Computed values

Hg2Zn2SeTe3 (#1) by HSE06 => calculated bandgap 0.73 eV
Ti6Ga2C (#225) by r2SCAN (remark: doubtful) => formation energy per atom -0.53 eV/atom
Hf2Ti3CN4 (#107), (110) slab, 4.4 Å thick film by HSE06 => work function Φ 2.87 eV
LaIrNi2 (#160), (11-20) slab, 6.3 Å thick film by PBEsol => E_surf 1.80 J/m²